We ran r2SCAN+rVV10 on the lanthanum tin sulfide LaSnS (P4/nmm) and found that its imaginary dielectric function ε_2 (interband only) at 3 eV is 7.9 and its imaginary dielectric function ε_2 (interband only) at 5 eV is 7.8.

When intermetallic ZrTa₁₄Nb (Cmmm) is calculated with r2SCAN, the imaginary dielectric function ε_2 (interband only) at 0.5 eV is 51, the imaginary dielectric function ε_2 (interband only) at 0.75 eV is 17, the imaginary dielectric function ε_2 (interband only) at 1 eV is 11, the imaginary dielectric function ε_2 (interband only) at 1.25 eV is 9.9, the imaginary dielectric function ε_2 (interband only) at 1.5 eV is 8.4 and the imaginary dielectric function ε_2 (interband only) at 2 eV is 6.0.

We ran r2SCAN on MgNi6Si6 (P6/mmm) and found that its imaginary dielectric function ε_2 (interband only) at 3 eV is 12 and its imaginary dielectric function ε_2 (interband only) at 5 eV is 15.

We ran r2SCAN on NiZnSb2 (P-3m1) and found that its imaginary dielectric function ε_2 (interband only) at 3 eV is 17 and its imaginary dielectric function ε_2 (interband only) at 5 eV is 6.8.

We ran r2SCAN on intermetallic YFe₆Sn₆ (P6/mmm) and found that its imaginary dielectric function ε_2 (interband only) at 0.5 eV is 41, its imaginary dielectric function ε_2 (interband only) at 0.75 eV is 46, its imaginary dielectric function ε_2 (interband only) at 1 eV is 34, its imaginary dielectric function ε_2 (interband only) at 1.25 eV is 30, its imaginary dielectric function ε_2 (interband only) at 1.5 eV is 26 and its imaginary dielectric function ε_2 (interband only) at 2 eV is 23.

When intermetallic Ba₂Cu₅Zn₅ (Pmmm) is calculated with r2SCAN, the imaginary dielectric function ε_2 (interband only) at 3 eV is 7.6 and the imaginary dielectric function ε_2 (interband only) at 5 eV is 4.2.

When Ba2PdPt3 (R-3m) is calculated with r2SCAN, the imaginary dielectric function ε_2 (interband only) at 0.5 eV is 22, the imaginary dielectric function ε_2 (interband only) at 0.75 eV is 22, the imaginary dielectric function ε_2 (interband only) at 1 eV is 22, the imaginary dielectric function ε_2 (interband only) at 1.25 eV is 19, the imaginary dielectric function ε_2 (interband only) at 1.5 eV is 24 and the imaginary dielectric function ε_2 (interband only) at 2 eV is 25.

When C14 TiFe₂ is calculated with r2SCAN, the imaginary dielectric function ε_2 (interband only) at 3 eV is 18 and the imaginary dielectric function ε_2 (interband only) at 5 eV is 7.1.

When the tantalum nickel silicide Ta₄NiSi (P4/mcc) is calculated with r2SCAN, the imaginary dielectric function ε_2 (interband only) at 3 eV is 18 and the imaginary dielectric function ε_2 (interband only) at 5 eV is 11.

We ran r2SCAN on intermetallic Ir₇Pt (Fm3̄m) and found that its imaginary dielectric function ε_2 (interband only) at 3 eV is 17 and its imaginary dielectric function ε_2 (interband only) at 5 eV is 6.3.

When CaMg3Sn2 (C2/m) is calculated with r2SCAN, the imaginary dielectric function ε_2 (interband only) at 3 eV is 18 and the imaginary dielectric function ε_2 (interband only) at 5 eV is 4.0.

We ran r2SCAN on HfPd14Al (P4/mmm) and found that its imaginary dielectric function ε_2 (interband only) at 3 eV is 13 and its imaginary dielectric function ε_2 (interband only) at 5 eV is 6.0.

We ran r2SCAN on intermetallic ScCu₄ (I4/m) and found that its imaginary dielectric function ε_2 (interband only) at 0.5 eV is 13, its imaginary dielectric function ε_2 (interband only) at 0.75 eV is 11, its imaginary dielectric function ε_2 (interband only) at 1 eV is 14, its imaginary dielectric function ε_2 (interband only) at 1.25 eV is 26, its imaginary dielectric function ε_2 (interband only) at 1.5 eV is 37 and its imaginary dielectric function ε_2 (interband only) at 2 eV is 25.

When the yttrium ruthenium silicide YRu₃Si₂ (P6/mmm) is calculated with r2SCAN, the imaginary dielectric function ε_2 (interband only) at 3 eV is 12 and the imaginary dielectric function ε_2 (interband only) at 5 eV is 6.6.

We ran r2SCAN on intermetallic Sc₃Ir₄Zn (R3̄m) and found that its imaginary dielectric function ε_2 (interband only) at 0.5 eV is 47, its imaginary dielectric function ε_2 (interband only) at 0.75 eV is 13, its imaginary dielectric function ε_2 (interband only) at 1 eV is 34, its imaginary dielectric function ε_2 (interband only) at 1.25 eV is 31, its imaginary dielectric function ε_2 (interband only) at 1.5 eV is 21 and its imaginary dielectric function ε_2 (interband only) at 2 eV is 15.

When the magnesium rhodium iridium boride MgRhIr₂B (P4/mmm) is calculated with r2SCAN, the imaginary dielectric function ε_2 (interband only) at 3 eV is 16 and the imaginary dielectric function ε_2 (interband only) at 5 eV is 6.0.

When NbRhPd2 (P4/mmm) is calculated with r2SCAN, the imaginary dielectric function ε_2 (interband only) at 3 eV is 30 and the imaginary dielectric function ε_2 (interband only) at 5 eV is 7.0.

We ran r2SCAN on intermetallic LaIrAl (Pnma) and found that its imaginary dielectric function ε_2 (interband only) at 0.5 eV is 49, its imaginary dielectric function ε_2 (interband only) at 0.75 eV is 35, its imaginary dielectric function ε_2 (interband only) at 1 eV is 46, its imaginary dielectric function ε_2 (interband only) at 1.25 eV is 35, its imaginary dielectric function ε_2 (interband only) at 1.5 eV is 27 and its imaginary dielectric function ε_2 (interband only) at 2 eV is 16.

We ran r2SCAN on intermetallic La₂IrGa₃ (Cm) and found that its imaginary dielectric function ε_2 (interband only) at 0.5 eV is 74, its imaginary dielectric function ε_2 (interband only) at 0.75 eV is 54, its imaginary dielectric function ε_2 (interband only) at 1 eV is 43, its imaginary dielectric function ε_2 (interband only) at 1.25 eV is 29, its imaginary dielectric function ε_2 (interband only) at 1.5 eV is 28 and its imaginary dielectric function ε_2 (interband only) at 2 eV is 18.

We ran r2SCAN on orthorhombic IrSi and found that its imaginary dielectric function ε_2 (interband only) at 3 eV is 13 and its imaginary dielectric function ε_2 (interband only) at 5 eV is 12.

When BaPd2GeAs (I4/mmm) is calculated with r2SCAN, the imaginary dielectric function ε_2 (interband only) at 3 eV is 6.9 and the imaginary dielectric function ε_2 (interband only) at 5 eV is 6.8.

When intermetallic SrMg₂Ga (P4/nmm) is calculated with r2SCAN, the imaginary dielectric function ε_2 (interband only) at 3 eV is 5.4 and the imaginary dielectric function ε_2 (interband only) at 5 eV is 2.7.

When intermetallic Mg₄Ga₃ (P6₃/m) is calculated with r2SCAN, the imaginary dielectric function ε_2 (interband only) at 0.5 eV is 239, the imaginary dielectric function ε_2 (interband only) at 0.75 eV is 156, the imaginary dielectric function ε_2 (interband only) at 1 eV is 86, the imaginary dielectric function ε_2 (interband only) at 1.25 eV is 64, the imaginary dielectric function ε_2 (interband only) at 1.5 eV is 45 and the imaginary dielectric function ε_2 (interband only) at 2 eV is 20.

When intermetallic La₃Ir₂In₃ (C2/m) is calculated with r2SCAN, the imaginary dielectric function ε_2 (interband only) at 0.5 eV is 55, the imaginary dielectric function ε_2 (interband only) at 0.75 eV is 37, the imaginary dielectric function ε_2 (interband only) at 1 eV is 32, the imaginary dielectric function ε_2 (interband only) at 1.25 eV is 27, the imaginary dielectric function ε_2 (interband only) at 1.5 eV is 25 and the imaginary dielectric function ε_2 (interband only) at 2 eV is 19.